Q: What does scalar-relativistic r2SCAN give for an isolated neutral Pd–I atom pair (lowest electronic state found, positive if the I end is positive)?
A: The dipole moment (1.4 Å apart) is -0.99 D, the dipole moment (1.5 Å apart) is -1.36 D, the dipole moment (1.6 Å apart) is -1.57 D, the dipole moment (1.8 Å apart) is -1.78 D, the dipole moment (2 Å apart) is -1.97 D and the dipole moment (2.2 Å apart) is -2.30 D.

Q: What does ωB97M-V without VV10//ωB97X-D3(BJ) give for gaseous InMe2Cl (name: chlorodimethylindium)?
A: The dipole moment is 3.72 D.

Task: estimate the scalar-relativistic r2SCAN result for an isolated pair of neutral Ru and Sn atoms (lowest electronic state found, positive if the Sn end is positive).
Answer: dipole moment (0.8 Å apart) 1.23 D, dipole moment (0.9 Å apart) 0.93 D, dipole moment (1 Å apart) -0.56 D, dipole moment (1.1 Å apart) -0.20 D, dipole moment (1.2 Å apart) -0.10 D and dipole moment (1.3 Å apart) 0.43 D

Task: estimate the ωB97M-V without VV10//ωB97X-D3(BJ) result for gaseous SbH2(OEt) (name: ethoxodihydridoantimony).
Answer: dipole moment 1.02 D

Q: What does scalar-relativistic r2SCAN give for an isolated neutral O–Rh atom pair (lowest electronic state found, positive if the Rh end is positive)?
A: The dipole moment (1 Å apart) is -3.30 D, the dipole moment (1.1 Å apart) is -1.63 D, the dipole moment (1.2 Å apart) is -0.84 D, the dipole moment (1.3 Å apart) is 0.07 D, the dipole moment (1.4 Å apart) is 0.97 D and the dipole moment (1.5 Å apart) is 1.82 D.

Task: estimate the scalar-relativistic r2SCAN result for an isolated neutral C–Ru atom pair (lowest electronic state found, positive if the Ru end is positive).
Answer: dipole moment (0.15 Å apart) 0.01 D, dipole moment (0.2 Å apart) -2.00 D, dipole moment (0.25 Å apart) 1.60 D, dipole moment (0.3 Å apart) 1.21 D, dipole moment (0.35 Å apart) 0.24 D and dipole moment (0.4 Å apart) -0.90 D

Task: estimate the PBE0-D3(BJ) result for gaseous Ga(iBu)3.
Answer: dipole moment 0.27 D, HOMO energy -6.82 eV, calculated HOMO-LUMO gap 6.34 eV, zero-point energy 954.0 kJ/mol, standard entropy at 298 K 578 J/(mol K) and harmonic wavenumber of the strongest infrared band 3112 cm-1

Q: What does scalar-relativistic r2SCAN give for an isolated neutral Os–Au atom pair (lowest electronic state found, positive if the Au end is positive)?
A: The dipole moment (1.6 Å apart) is -0.15 D, the dipole moment (1.8 Å apart) is 0.58 D, the dipole moment (2 Å apart) is -0.30 D, the dipole moment (2.2 Å apart) is -0.73 D and the dipole moment (2.4 Å apart) is -1.23 D.

Task: estimate the ωB97M-V without VV10//ωB97X-D3(BJ) result for gaseous Zr(SiH3)4 (name: tetrakis(silyl)zirconium).
Answer: dipole moment 0.05 D

Task: estimate the ωB97X-D3(BJ) result for gaseous GeCl3SiClF2.
Answer: dipole moment 0.92 D

Task: estimate the PBE0-D3(BJ) result for gaseous LaCl2(OtBu).
Answer: dipole moment 4.86 D, HOMO energy -8.07 eV, calculated HOMO-LUMO gap 6.10 eV, zero-point energy 332.4 kJ/mol, standard entropy at 298 K 476 J/(mol K) and harmonic wavenumber of the strongest infrared band 1016 cm-1

Task: estimate the ωB97M-V without VV10//ωB97X-D3(BJ) result for gaseous Si(iBu)Cl2 (name: dichloro(isobutyl)silicon).
Answer: dipole moment 2.38 D